DFT results

When the gas-phase dissociative electron attachment e⁻ + PH2(SiH3) → PH(SiH3) + H⁻ is calculated with B2GP-PLYP-D3(BJ)//ωB97X-D3(BJ) (remark: not checked against measurements), the thermochemical threshold at 0 K is 2.86 eV. We ran PBE0-D3(BJ)//ωB97X-D3(BJ) on the gas-phase electron-impact dissociative ionization e + IrH(PF₃)₂ → Ir(PF₃)₂⁺ + H + 2e (remark: not checked against measurements) and found that its thermochemical threshold at 0 K is 10.69 eV.